First-principles data

monoclinic Zr<sub>2</sub>TiPd<sub>4</sub>As<sub>4</sub> [Pm, no. 6] was studied in DFT-r2SCAN, where its average Bader charge of Zr equals 1.66 e, its average Bader charge of Ti equals 1.51 e, its average Bader charge of Pd equals -0.44 e and its average Bader charge of As equals -0.77 e.
cubic Ba<sub>8</sub>EuB<sub>6</sub>N<sub>12</sub> [Pm-3m, no. 221] was studied in DFT-r2SCAN, where its average Bader charge of Ba equals 1.50 e, its average Bader charge of Eu equals 1.57 e, its average Bader charge of B equals 2.07 e and its average Bader charge of N equals -2.17 e.
Within DFT-r2SCAN, cubic Zr<sub>3</sub>Pt [Pm-3n, no. 223] is found to have an average Bader charge of Zr of 0.87 e and an average Bader charge of Pt of -2.61 e.
Within r2SCAN+U, Sr<sub>2</sub>MnSi<sub>2</sub>O<sub>7</sub> melilite is found to have an average Bader charge of Sr of 1.67 e, an average Bader charge of Mn of 1.51 e, an average Bader charge of Si of 3.30 e and an average Bader charge of O of -1.64 e.
orthorhombic TaMnNiPt [Pmmm, no. 47] was studied in DFT-r2SCAN, where its average Bader charge of Ta equals 1.25 e, its average Bader charge of Mn equals 0.39 e, its average Bader charge of Ni equals -0.29 e and its average Bader charge of Pt equals -1.35 e.
hexagonal Zr<sub>4</sub>CuInC<sub>2</sub> [P-6m2, no. 187] was studied in DFT-r2SCAN, where its average Bader charge of Zr equals 1.63 e, its average Bader charge of Cu equals -1.21 e, its average Bader charge of In equals -0.97 e and its average Bader charge of C equals -2.17 e.
Mn2Ni3Ir3 [Pmmm] was studied in DFT-r2SCAN, where its average Bader charge of Mn equals 0.89 e, its average Bader charge of Ni equals 0.05 e and its average Bader charge of Ir equals -0.65 e.
Within r2SCAN+rVV10, rhombohedral Rb<sub>3</sub>Ac<sub>3</sub>ThSe<sub>8</sub> [R-3m, no. 166] is found to have an average Bader charge of Rb of 0.81 e, an average Bader charge of Ac of 2.01 e, an average Bader charge of Th of 2.25 e and an average Bader charge of Se of -1.34 e.
triclinic NaMnAm<sub>3</sub>Ti<sub>3</sub>O<sub>12</sub> [P1, no. 1] was studied in r2SCAN+U, where its average Bader charge of Na equals 0.89 e, its average Bader charge of Mn equals 1.57 e, its average Bader charge of Am equals 2.09 e, its average Bader charge of Ti equals 2.35 e and its average Bader charge of O equals -1.31 e.
tetragonal Rb<sub>4</sub>PuO<sub>5</sub> [I4/m, no. 87] was studied in r2SCAN+U, where its average Bader charge of Rb equals 0.84 e, its average Bader charge of Pu equals 2.60 e and its average Bader charge of O equals -1.19 e.
Within r2SCAN+rVV10, BaBi2Se4 [Cmcm] is found to have an average Bader charge of Ba of 1.46 e, an average Bader charge of Bi of 1.19 e and an average Bader charge of Se of -0.96 e.
Within DFT-r2SCAN, orthorhombic YAu<sub>4</sub>Al<sub>2</sub> [Pnma, no. 62] is found to have an average Bader charge of Y of 1.81 e, an average Bader charge of Au of -1.37 e and an average Bader charge of Al of 1.82 e.
Within r2SCAN+rVV10, orthorhombic Y<sub>4</sub>BBr<sub>6</sub> [Pbam, no. 55] is found to have an average Bader charge of Y of 1.79 e, an average Bader charge of B of -2.58 e and an average Bader charge of Br of -0.76 e.
Within DFT-r2SCAN, Ca3Ag7Ga4 [C2/m] is found to have an average Bader charge of Ca of 1.41 e, an average Bader charge of Ag of -0.52 e and an average Bader charge of Ga of -0.15 e.
NaGa(SeO3)2 [Pnma] was studied in DFT-r2SCAN, where its average Bader charge of Na equals 0.91 e, its average Bader charge of Ga equals 2.08 e, its average Bader charge of Se equals 2.08 e and its average Bader charge of O equals -1.19 e.
tetragonal Hf<sub>3</sub>Pt<sub>5</sub> [P4/mmm, no. 123] was studied in DFT-r2SCAN, where its average Bader charge of Hf equals 1.91 e and its average Bader charge of Pt equals -1.15 e.